Q: What does r2SCAN give for Os2B in P63/mmc?
A: The ρ_calc is 18.69 g cm⁻³, the energy relative to competing phases is 51 meV/atom, the atomisation energy per atom is 7.60 eV/atom and the total density of states (TDOS) at E_F is 0.40 per eV per atom.

Q: What does PBE give for K2VMo5S6 in Pm?
A: The ρ_calc is 4.32 g cm⁻³, the energy relative to competing phases is 19 meV/atom, the atomisation energy per atom is 4.91 eV/atom and the total density of states (TDOS) at E_F is 0.30 per eV per atom.

Q: What does r2SCAN+rVV10 give for RbHgBr3 in R-3c?
A: The ρ_calc is 5.31 g cm⁻³, the energy relative to competing phases is 40 meV/atom and the atomisation energy per atom is 2.32 eV/atom.

Task: estimate the r2SCAN result for SrS2 (strontium disulfide) in I4/mcm.
Answer: ρ_calc 3.50 g cm⁻³ and energy relative to competing phases 21 meV/atom

Q: What does rev-vdW-DF2 give for ordered Sb2Te1.5Se1.5 in Cm?
A: The ρ_calc is 5.98 g cm⁻³ and the energy relative to competing phases is 39 meV/atom.

Q: What does r2SCAN+rVV10 give for Rb2Na2BaP2 in R-3m?
A: The ρ_calc is 2.96 g cm⁻³, the energy relative to competing phases is 60 meV/atom and the atomisation energy per atom is 2.47 eV/atom.

In the lab, PbCl2 (cotunnite, Pnma) shows a density of 5.8 g/cm³ (specific gravity).
Q: What does r2SCAN give for PbCl2 (lead chloride) in P4/nmm?
A: The ρ_calc is 5.81 g cm⁻³.

When AgSCN (C2/c) is measured, the density is 3.746 g/cm³.
Q: What does r2SCAN give for monoclinic silver thiocyanate?
A: The ρ_calc is 3.85 g cm⁻³, the energy relative to competing phases is 268 meV/atom and the atomisation energy per atom is 4.34 eV/atom.

Q: What does r2SCAN give for YGa2 in P6/mmm?
A: The ρ_calc is 6.07 g cm⁻³ and the total density of states (TDOS) at E_F is 0.36 per eV per atom.

Q: What does PBE give for YCd3In4 in P4/mmm?
A: The ρ_calc is 7.43 g cm⁻³, the energy relative to competing phases is 69 meV/atom, the atomisation energy per atom is 2.10 eV/atom and the total density of states (TDOS) at E_F is 0.45 per eV per atom.

Task: estimate the r2SCAN result for ThCuBiO in P4/nmm.
Answer: ρ_calc 10.96 g cm⁻³, energy relative to competing phases 128 meV/atom, atomisation energy per atom 5.44 eV/atom and total density of states (TDOS) at E_F 0.04 per eV per atom

When TaSi2 (P6222) is measured, the density is 9.07 g/cm³ (C40).
Q: What does r2SCAN give for C40 tantalum disilicide in P6222?
A: The ρ_calc is 9.11 g cm⁻³, the energy relative to competing phases is -104 meV/atom, the atomisation energy per atom is 6.22 eV/atom and the total density of states (TDOS) at E_F is 0.31 per eV per atom.

Q: What does r2SCAN give for Tl2GeI4 in P21212?
A: The ρ_calc is 5.56 g cm⁻³, the energy relative to competing phases is 16 meV/atom and the atomisation energy per atom is 2.42 eV/atom.

Experimentally, BiRhTe (pyrite type) has a density of 10.61 g/cm³ (298 K, X-ray density).
Task: estimate the r2SCAN result for BiRhTe in P213.
Answer: ρ_calc 10.30 g cm⁻³, energy relative to competing phases -73 meV/atom and atomisation energy per atom 3.75 eV/atom

Task: estimate the r2SCAN result for MgAuGe in Imm2 (without spin polarization).
Answer: ρ_calc 8.82 g cm⁻³, atomisation energy per atom 3.29 eV/atom and total density of states (TDOS) at E_F 0.204 per eV per atom

Q: What does rev-vdW-DF2 give for CaPbBr4 in P21/c?
A: The ρ_calc is 4.56 g cm⁻³ and the energy relative to competing phases is 25 meV/atom.

In the lab, NaMnAs (P4/nmm) shows a density of 4.09 g/cm³ (Cu2Sb type, measured density).
Task: estimate the r2SCAN+rVV10 result for NaMnAs in P4/nmm.
Answer: ρ_calc 4.20 g cm⁻³ and atomisation energy per atom 3.22 eV/atom

Q: What does r2SCAN give for LuSc(BO3)2 in P2/c?
A: The ρ_calc is 5.27 g cm⁻³, the energy relative to competing phases is 14 meV/atom and the atomisation energy per atom is 7.07 eV/atom.

Q: What does PBEsol give for CsGa2SnGe3Te2 in Amm2?
A: The ρ_calc is 5.38 g cm⁻³ and the total density of states (TDOS) at E_F is 0.21 per eV per atom.

Q: What does r2SCAN+rVV10 give for Cs2CdI2Cl2 in I4/mmm?
A: The ρ_calc is 4.40 g cm⁻³, the energy relative to competing phases is -18 meV/atom and the atomisation energy per atom is 2.90 eV/atom.

Q: What does r2SCAN+U give for NaLa2FeO6 in R-3?
A: The ρ_calc is 6.10 g cm⁻³ and the energy relative to competing phases is 15 meV/atom.

Task: estimate the r2SCAN+rVV10 result for CaI3(SCN) in P-1.
Answer: ρ_calc 3.59 g cm⁻³, energy relative to competing phases 168 meV/atom and atomisation energy per atom 3.80 eV/atom

Q: What does r2SCAN+D4 give for YTeBr in P21/m?
A: The ρ_calc is 4.59 g cm⁻³ and the energy relative to competing phases is 48 meV/atom.

Task: estimate the r2SCAN result for TiRe2 in P-3m1.
Answer: ρ_calc 15.65 g cm⁻³, atomisation energy per atom 6.92 eV/atom and total density of states (TDOS) at E_F 0.57 per eV per atom